{"compound": "KLiF2", "space_group": "#141", "method": "HSE06", "magnetization M [μ_B/atom]": 0.00}
{"compound": "UCoB4", "space_group": "#55", "system": "spin polarisation off", "method": "r²SCAN", "formation energy [eV atom⁻¹]": -0.46}
{"compound": "ScRhGa5", "space_group": "#123", "method": "r²SCAN", "formation energy [eV atom⁻¹]": -0.58}
{"compound": "WMoCl6", "space_group": "#13", "method": "r2SCAN+U+rVV10", "calculated band gap [eV]": 3.30}